{"formula": "gas-phase Br⁺ formation via e⁻ + PBr → P + Br⁺ + 2e⁻", "xc": "CCSD(T)//ωB97X-D3(BJ)", "remark": "not checked against measurements", "thermochemical reaction threshold ΔE(0 K) [eV]": 14.27}
{"formula": "AlH(CH3)Cl/Al3Sc(111) with mixed Al/Sc termination", "xc": "rev-vdW-DF2", "remark": "some starts fell apart, so it may be short-lived", "length of the Al–Cl bond in the adsorbed state [Å]": 2.26, "length of the Al–H bond in the adsorbed state [Å]": 1.74}
{"formula": "atomic O adsorbed on fluorinated monoclinic HfO2(-111), with 18.3 F per nm²", "case": "coverage of 0.76 nm⁻²", "xc": "r2SCAN+rVV10", "remark": "not checked against measurements; the surface is metastable, as it has a lower form; a bond of the surface opens", "adsorption energy, defined as E(adsorbate/surface) − E(surface) − E(free adsorbate) [eV]": -1.65, "adsorption energy relative to ½ O2 [eV]": 1.18}
{"formula": "gaseous SnOBr", "case": "name: bromooxotin", "xc": "ωB97M-V//ωB97X-D3(BJ)", "O 2p component of the MO hosting the attached electron after geometry relaxation of the anion [%]": 67, "Br 4p component of the MO hosting the attached electron after geometry relaxation of the anion [%]": 13, "Sn 5s component of the MO hosting the attached electron after geometry relaxation of the anion [%]": 10, "Sn 5p component of the MO hosting the attached electron after geometry relaxation of the anion [%]": 6, "r_rms (added-electron orbital, anion at its optimized geometry) [Å]": 1.9}